First-principles data

According to HSE06, BaAuGe3 (I4mm, tetragonal) has a bulk modulus B0 of 69 GPa.
At the PBEsol level, Mg2SnSiN4 (I-42m, tetragonal) shows a bulk modulus B0 of 158 GPa.
At the HSE06 level, LaSc2Mg3 (P4/mmm, tetragonal) shows a bulk modulus B0 of 44 GPa.
According to PBEsol, SrSnS2 (R-3m, rhombohedral) has a bulk modulus B0 of 57 GPa.